hexagonal Hf$_{4}$C$_{2}$AsTe (11$\bar{2}$0) (No. 187), 3.4 Å slab; rev-vdW-DF2; E$_{vac}$ − E$_{F}$: 4.38 eV